Zn$_7$S$_4$Te$_3$ (space group R3m, no. 160), neutral Zn vacancy (site 3 of 7), 42-atom host supercell, chemical potentials taken from the elemental phases
functional: DFT-LDA
remark: doubtful: it includes the strain energy of another functional's geometry
defect formation energy: 3.50 eV